Calculated properties

arsenopyrite-type RhP2 (P21/c), (100) surface, 5.3 Å film
functional: DFT (PBEsol)
surface energy per unit area: 1.32 J m-2

CaIr2ScTa (I-4m2)
functional: r2SCAN meta-GGA
cell volume per atom: 20.9 Å³ per atom

NbRuGe (P-6m2), (11-20) surface, 8.5 Å film
functional: r²SCAN+D3(BJ)+SOC
surface energy per unit area: 2.81 J m-2

AsB5N4 (Imm2), Al_B defect (next to 3 N), 1/25 substitution
functional: DFT (PBEsol)
density of states within about 0.4 eV of the Fermi energy: 0.032 states/eV per atom